Task: estimate the PET-OMAD-S+D3(BJ) (machine-learned potential) result for CsSrCl3 (Cm) (uniaxially strained by -1.5% along [100]) (remark: doubtful).
Answer: energy relative to the unstrained cell 0.452 meV/atom and uniaxial stress, positive in tension -0.289 GPa